Simulation summary

With r²SCAN+rVV10, we obtain for cubic TiW (111) [bcc (111)] on a monoclinic In₆S₇ (001) substrate a shortest interatomic distance across the interface of 2.35 Å and an interface dipole of -1.35 eV.
Calculations on trigonal BaZnO₂ (011̄2) on a brownmillerite Ba₂In₂O₅ (100) substrate with r²SCAN+rVV10 yield a shortest interatomic distance across the interface of 1.90 Å and an interface dipole of -0.592 eV.
Calculations on Im-3m Na(110) on P21/c HfO2(111) with r²SCAN+rVV10 yield a shortest interatomic distance across the interface of 2.21 Å and an interface dipole of -0.201 eV.
With r²SCAN+rVV10, we obtain for cubic Mo₃Ga (100) on an orthorhombic GeAsSe (001) substrate a shortest interatomic distance across the interface of 2.48 Å and an interface dipole of -1.10 eV.
With r²SCAN+rVV10, we obtain for α-Ta (110) on a cubic BaSnO₃ (110) substrate a shortest interatomic distance across the interface of 2.03 Å and an interface dipole of 0.601 eV.
With r²SCAN+rVV10, we obtain for P41212 Ti5Si4(101) on R-3c AlF3(01-12) a shortest interatomic distance across the interface of 2.01 Å and an interface dipole of -1.28 eV.
With r²SCAN+rVV10, we obtain for cubic CoSi (100) on a cubic InP (100) substrate, coincidence cell 2 a shortest interatomic distance across the interface of 2.21 Å and an interface dipole of -0.861 eV.
Calculations on Fm-3m NaCl(100) on Fd-3m ZnAl2O4(100) with r²SCAN+rVV10 yield a shortest interatomic distance across the interface of 2.13 Å and an interface dipole of -2.13 eV.
Calculations on TiSi₂ (010) (Cmcm) on an orthorhombic ScAlO₃ (001) substrate with r²SCAN+rVV10 yield a shortest interatomic distance across the interface of 1.93 Å and an interface dipole of -0.422 eV.
With r²SCAN+rVV10, we obtain for Pnma Ca2Si(100) on Fd-3m Si(111) a shortest interatomic distance across the interface of 2.48 Å.
With r²SCAN+rVV10, we obtain for fcc Pt (100) on a rhombohedral NaRhO₂ (101̄4) substrate a shortest interatomic distance across the interface of 2.12 Å and an interface dipole of 1.97 eV.
With r²SCAN+rVV10, we obtain for cubic C (111) on a trigonal CaZn₂P₂ (0001) substrate a shortest interatomic distance across the interface of 2.00 Å.
Calculations on I4/mmm NbGa3(112) on P2/c ScTaO4(110), fit 3 with r²SCAN+rVV10 yield a shortest interatomic distance across the interface of 2.03 Å and an interface dipole of 0.169 eV.
With r²SCAN+rVV10, we obtain for hexagonal Nb₂AlC (0001) on a rock-salt MgO (100) substrate a shortest interatomic distance across the interface of 2.56 Å and an interface dipole of 2.67 eV.
With r²SCAN+rVV10, we obtain for cubic C (111) on a rhombohedral CaCN₂ (011̄2) substrate, coincidence cell 2 a shortest interatomic distance across the interface of 1.48 Å.
With r²SCAN+rVV10, we obtain for P-3m1 PtTe2(0001) on C2/c NdNbO4(010) a shortest interatomic distance across the interface of 3.04 Å and an interface dipole of -0.214 eV.
Calculations on α-Al (110) on an orthorhombic BaZnOS (011) substrate, coincidence cell 2 with r²SCAN+rVV10 yield a shortest interatomic distance across the interface of 1.86 Å and an interface dipole of 1.90 eV.
Calculations on cubic ThN (110) on a monoclinic SrNb₂O₆ (101) substrate with r²SCAN+rVV10 yield a shortest interatomic distance across the interface of 2.02 Å and an interface dipole of -1.14 eV.
Calculations on monoclinic CuAl (001) on a monoclinic Ga₄GeO₈ (001) substrate with r²SCAN+rVV10 yield a shortest interatomic distance across the interface of 1.77 Å and an interface dipole of -1.36 eV.
With r²SCAN+rVV10, we obtain for α-Al (100) on a tetragonal ZrO₂ (001) substrate a shortest interatomic distance across the interface of 1.80 Å and an interface dipole of 0.468 eV.
Calculations on tetragonal Sn (110) on an orthorhombic Pt₂Ge₃ (100) substrate with r²SCAN+rVV10 yield a shortest interatomic distance across the interface of 2.62 Å and a contact potential difference (CPD) of -0.180 eV.
Calculations on Fm-3m Ir(111) on R-3c Al2O3(0001) with r²SCAN+rVV10 yield a shortest interatomic distance across the interface of 2.46 Å and an interface dipole of 1.81 eV.
Calculations on tetragonal WB (001) on a rhombohedral MoS₂ (0001) substrate with r²SCAN+rVV10 yield a shortest interatomic distance across the interface of 2.49 Å and an interface dipole of -0.0755 eV.
With r²SCAN+rVV10, we obtain for orthorhombic TiSi (210) on a hexagonal ZnO (101̄0) substrate a shortest interatomic distance across the interface of 1.77 Å and an interface dipole of -0.0500 eV.
Calculations on face-centered cubic Ag (111) on a rhombohedral TlErS₂ (0001) substrate with r²SCAN+rVV10 yield a shortest interatomic distance across the interface of 2.85 Å and an interface dipole of 0.989 eV.
Calculations on trigonal Ta₂C (0001) on a monoclinic AlNbO₄ (001) substrate with r²SCAN+rVV10 yield a shortest interatomic distance across the interface of 2.06 Å and an interface dipole of 1.05 eV.
With r²SCAN+rVV10, we obtain for tetragonal TiAl₃ (001) on a tetragonal BaTiO₃ (110) substrate a shortest interatomic distance across the interface of 1.83 Å and an interface dipole of 0.604 eV.
With r²SCAN+rVV10, we obtain for Fm-3m Pt(111) on P-3m1 Hf2N2S(0001) a shortest interatomic distance across the interface of 2.09 Å and an interface dipole of 1.02 eV.
With r²SCAN+rVV10, we obtain for trigonal Nd₂O₂Se (011̄1) on a cubic Si (100) substrate a shortest interatomic distance across the interface of 1.71 Å and an interface dipole of -1.74 eV.
With r²SCAN+rVV10, we obtain for rhombohedral Bi (011̄5) on a tetragonal PbTiO₃ (100) substrate a shortest interatomic distance across the interface of 2.90 Å and an interface dipole of -0.183 eV.
With r²SCAN+rVV10, we obtain for hexagonal YGa₂ (101̄1) on a trigonal CaMg₂As₂ (0001) substrate, coincidence cell 2 a shortest interatomic distance across the interface of 2.62 Å and an interface dipole of 1.14 eV.
Calculations on fcc Pb (110) on a β-TeO₃ (011̄2) substrate with r²SCAN+rVV10 yield a shortest interatomic distance across the interface of 2.25 Å and an interface dipole of -4.24 eV.